Task: estimate the r²SCAN result for trigonal Pb₂(BO₃)I in P321, #150.
Answer: density 6.24 g/cm³, energy above competing phases -33 meV/atom and cohesive energy 4.80 eV/atom